Task: estimate the r2SCAN+rVV10 on rescaled r2SCAN geometries result for the B–vacancy complex in Nb (niobium metal) in Im3̄m, no. 229 (B at a site neighboring 11 Nb) (remark: not checked against measurements).
Answer: binding energy of interstitial B to the vacancy (positive if they attract, without zero-point energy) 1.53 eV and binding energy of interstitial B to the vacancy (positive if they attract, with zero-point energy from r2SCAN) 1.61 eV

Task: estimate the PBEsol on rescaled r2SCAN geometries result for the bound B–vacancy pair, with the vacancy on the Ti site, in Ti₅Si₃ (pentatitanium trisilicide) in P6₃/mcm, no. 193 (lowest-energy Ti site, B with 1 Si and 8 Ti nearest neighbours, one Si shifted onto an Ti site) (remark: not checked against measurements; a site further from the vacancy may bind it more).
Answer: binding energy of interstitial B to the vacancy (positive if they attract, without zero-point energy) -0.74 eV and binding energy of interstitial B to the vacancy (positive if they attract, with zero-point energy from r2SCAN) -0.71 eV